First-principles data

Formula; Symmetry; Method; Result
ordered Sc0.5Al0.5N; C2/m, No. 12; HSE06 hybrid DFT; theoretical direct band gap 2.836 eV
Ni2BaSi; R-3m, No. 166; r2SCAN meta-GGA; ΔHf -0.44 eV/atom